Simulation summary

Q: What does r²SCAN give for the 6H-SiC (0001)/NbIr3 interface?
A: The interface energy is 1.43 J/m².

Task: estimate the r²SCAN result for the CdS (000-1)/V3Rh interface.
Answer: interface energy 0.54 J/m²

Q: What does r²SCAN give for ZrNi2Si2 on GaAs(001)?
A: The interface energy is 0.95 J/m².

Task: estimate the r²SCAN result for HfNi2Ga on diamond(001).
Answer: interface energy 3.89 J/m²

Task: estimate the r²SCAN result for the c-BN (110)/TiAl interface.
Answer: interface energy 2.82 J/m²

Q: What does r²SCAN give for the SiGe (110)/HfSi2 interface?
A: The interface energy is 1.32 J/m².

Task: estimate the r²SCAN result for Ni3Al on GaN(0001).
Answer: interface energy 1.60 J/m²

Q: What does r²SCAN give for the ZnO (0001)/TiP interface?
A: The interface energy is -1.49 J/m².

Q: What does r²SCAN give for the AlGaN2 (10-10)/Pt2Ge interface?
A: The interface energy is 1.29 J/m².

Task: estimate the r²SCAN result for the GaN (0001)/TaNi2 interface.
Answer: interface energy 1.09 J/m²

Task: estimate the r²SCAN result for the SiGe (100)/V2Ga5 interface.
Answer: interface energy 0.94 J/m²

Q: What does r²SCAN give for the AlN (10-10)/ReO3 interface?
A: The interface energy is -2.48 J/m².

Task: estimate the r²SCAN result for the GaN (0001)/IrSi interface.
Answer: interface energy 1.21 J/m²

Task: estimate the r²SCAN result for Sc3In on 4H-SiC(000-1).
Answer: interface energy 0.41 J/m²

Q: What does r²SCAN give for the Ge (110)/TaAl3 interface?
A: The interface energy is 1.22 J/m².

Task: estimate the r²SCAN result for the Ga2AsSb (001)/NbSi2 interface.
Answer: interface energy 1.48 J/m²

Q: What does r²SCAN give for VRh3 on BeTe(001)?
A: The interface energy is 0.53 J/m².

Task: estimate the r²SCAN result for the Si (111)/Pt3Te4 interface.
Answer: interface energy -0.80 J/m²

Q: What does r²SCAN give for the AlGaN2 (10-10)/VSn2 interface?
A: The interface energy is 1.27 J/m².

Q: What does r²SCAN give for the GaN (0001)/NiBi2 interface?
A: The interface energy is 1.43 J/m².

Task: estimate the r²SCAN result for NbGa3 on ZnSe(001).
Answer: interface energy 1.08 J/m²

Task: estimate the r²SCAN result for the AlN (10-10)/ScIr interface.
Answer: interface energy 1.64 J/m²

Task: estimate the r²SCAN result for the Ge (100)/YC2 interface.
Answer: interface energy 0.41 J/m²

Q: What does r²SCAN give for the AlGaSb2 (110)/Pt interface?
A: The interface energy is -2.06 J/m².